Simulation summary

Formula, Symmetry, Theory, Remark, Result
orthorhombic BPSe4, I222, r²SCAN, -, mh* along the heaviest direction 1.55 m₀; splitting between the top two valence bands at the VBM 0.97 eV; minimum interband spacing to the next-higher band over near-edge electron states 1.68 eV; minimum splitting between the top two valence bands near the VBM 0.48 eV; r2SCAN limited electron DOS effective mass 0.84 m₀
Pb3V2O8, R-3m, r²SCAN, -, mh* along the heaviest direction 3.39 m₀; splitting between the top two valence bands at the VBM 0.66 eV; minimum interband spacing to the next-higher band over near-edge electron states 0.00 eV; minimum splitting between the top two valence bands near the VBM 0.41 eV; energy of the lowest opposite-spin conduction state above the conduction band minimum 0.00 eV; depth of the highest opposite-spin valence state below the valence band maximum 0.00 eV
trigonal MnGe3Te4, P3m1, r²SCAN+rVV10, -, mh* along the heaviest direction 0.78 m₀; splitting between the top two valence bands at the VBM 0.34 eV; minimum interband spacing to the next-higher band over near-edge electron states 0.00 eV; minimum splitting between the top two valence bands near the VBM 0.11 eV
trigonal cesium antimony iodide (Cs3Sb2I9), P-3m1, r²SCAN+rVV10, -, mh* along the heaviest direction 1.51 m₀; splitting between the top two valence bands at the VBM 0.73 eV; minimum interband spacing to the next-higher band over near-edge electron states 0.67 eV; minimum splitting between the top two valence bands near the VBM 0.49 eV; energy of the lowest opposite-spin conduction state above the conduction band minimum 0.00 eV; depth of the highest opposite-spin valence state below the valence band maximum 0.00 eV
MoSeS, P-6m2, "a calculation of effective masses (r²SCAN on HSE06+D3's structure, without spin-orbit coupling)", -, mh* along the heaviest direction 0.99 m₀; splitting between the top two valence bands at the VBM 1.08 eV; minimum interband spacing to the next-higher band over near-edge electron states 0.87 eV; minimum splitting between the top two valence bands near the VBM 0.47 eV
rhombohedral PtLi8O6, R-3, r²SCAN, -, mh* along the heaviest direction 3.10 m₀; splitting between the top two valence bands at the VBM 0.38 eV; minimum interband spacing to the next-higher band over near-edge electron states 0.21 eV; minimum splitting between the top two valence bands near the VBM 0.16 eV
tetragonal silver tetraiodomercurate (Ag2HgI4), I-4, r²SCAN, -, mh* along the heaviest direction 1.02 m₀; splitting between the top two valence bands at the VBM 0.00 eV; minimum interband spacing to the next-higher band over near-edge electron states 2.19 eV; minimum splitting between the top two valence bands near the VBM 0.00 eV; energy of the lowest opposite-spin conduction state above the conduction band minimum 0.00 eV; depth of the highest opposite-spin valence state below the valence band maximum 0.00 eV
monoclinic SnPbBaO3, P21/m, r²SCAN, -, mh* along the heaviest direction 0.80 m₀; splitting between the top two valence bands at the VBM 1.26 eV; minimum interband spacing to the next-higher band over near-edge electron states 0.00 eV; minimum splitting between the top two valence bands near the VBM 1.14 eV; energy of the lowest opposite-spin conduction state above the conduction band minimum 0.00 eV; depth of the highest opposite-spin valence state below the valence band maximum 0.00 eV
CaGa2S4, Cccm, r²SCAN, -, mh* along the heaviest direction 1.30 m₀; splitting between the top two valence bands at the VBM 0.00 eV; minimum interband spacing to the next-higher band over near-edge electron states 0.69 eV; minimum splitting between the top two valence bands near the VBM 0.00 eV
orthorhombic CuBa2LiAs2, Pmma, r²SCAN, -, mh* along the heaviest direction 0.94 m₀; hole DOS mass 0.58 m₀; splitting between the top two valence bands at the VBM 0.00 eV; minimum splitting between the top two valence bands near the VBM 0.00 eV; contrast in directionality between electrons and holes 2.5; average effective mass of the heavier carrier 0.46 m₀
rhombohedral HgSrO2, R-3m, r²SCAN+rVV10, -, mh* along the heaviest direction 2.72 m₀; splitting between the top two valence bands at the VBM 0.00 eV; minimum interband spacing to the next-higher band over near-edge electron states 3.58 eV; minimum splitting between the top two valence bands near the VBM 0.00 eV; energy of the lowest opposite-spin conduction state above the conduction band minimum 0.00 eV; depth of the highest opposite-spin valence state below the valence band maximum 0.00 eV
monoclinic disilicon dinitride oxide (Si2ON2), Cc, r²SCAN, -, mh* along the heaviest direction 2.27 m₀; splitting between the top two valence bands at the VBM 0.70 eV; minimum interband spacing to the next-higher band over near-edge electron states 0.86 eV; minimum splitting between the top two valence bands near the VBM 0.30 eV
tetragonal Sn2TiO4, P42/mbc, r²SCAN+rVV10, -, mh* along the heaviest direction 1.58 m₀; splitting between the top two valence bands at the VBM 0.28 eV; minimum interband spacing to the next-higher band over near-edge electron states 0.03 eV; minimum splitting between the top two valence bands near the VBM 0.00 eV; energy of the lowest opposite-spin conduction state above the conduction band minimum 0.00 eV; depth of the highest opposite-spin valence state below the valence band maximum 0.00 eV
In4TeSe3, P3m1, r²SCAN+rVV10, -, mh* along the heaviest direction 1.54 m₀; splitting between the top two valence bands at the VBM 0.22 eV; minimum interband spacing to the next-higher band over near-edge electron states 1.03 eV; minimum splitting between the top two valence bands near the VBM 0.12 eV
tetragonal copper iron sulfide (CuFeS2), P-4m2, r²SCAN+rVV10, or more, mh* along the heaviest direction 50 m₀
trigonal CuBa3Li2As3, P3m1, r²SCAN, -, mh* along the heaviest direction 2.61 m₀; hole DOS mass 0.80 m₀; splitting between the top two valence bands at the VBM 0.00 eV; minimum splitting between the top two valence bands near the VBM 0.00 eV; contrast in directionality between electrons and holes 6.2; average effective mass of the heavier carrier 0.41 m₀
Pb2P2Se6, R-3, r²SCAN+rVV10, -, mh* along the heaviest direction 0.76 m₀; splitting between the top two valence bands at the VBM 0.44 eV; minimum interband spacing to the next-higher band over near-edge electron states 0.80 eV; minimum splitting between the top two valence bands near the VBM 0.26 eV
monoclinic AgP8I, Pc, r²SCAN, or more, mh* along the heaviest direction 50 m₀
rhombohedral Zn4KAsP2, R-3m, GGA-PBEsol, -, mh* along the heaviest direction 3.39 m₀; hole DOS mass 1.10 m₀; splitting between the top two valence bands at the VBM 0.00 eV; minimum splitting between the top two valence bands near the VBM 0.00 eV; conduction-band complexity factor 21.7
LiGaGe-type lithium zinc antimonide, -, r²SCAN, -, mh* along the heaviest direction 0.73 m₀; hole DOS mass 0.49 m₀; splitting between the top two valence bands at the VBM 0.12 eV; minimum splitting between the top two valence bands near the VBM 0.03 eV; valence-band complexity factor 2.9
trigonal silver selenite (Ag2SeO3), P31m, r²SCAN, or more, mh* along the heaviest direction 50 m₀
MnSbTe2I, P3m1, r²SCAN+rVV10, -, mh* along the heaviest direction 8.85 m₀; splitting between the top two valence bands at the VBM 0.36 eV; minimum interband spacing to the next-higher band over near-edge electron states 0.19 eV; minimum splitting between the top two valence bands near the VBM 0.17 eV
orthorhombic Ag3NaO2, Ibam, r²SCAN, -, mh* along the heaviest direction 5.07 m₀; splitting between the top two valence bands at the VBM 0.07 eV; minimum interband spacing to the next-higher band over near-edge electron states 1.14 eV; minimum splitting between the top two valence bands near the VBM 0.03 eV; average effective mass of the heavier carrier 1.10 m₀
tetragonal AuFeSe2, I-42d, r²SCAN+rVV10, -, mh* along the heaviest direction 0.87 m₀; splitting between the top two valence bands at the VBM 0.12 eV; minimum interband spacing to the next-higher band over near-edge electron states 0.11 eV; minimum splitting between the top two valence bands near the VBM 0.03 eV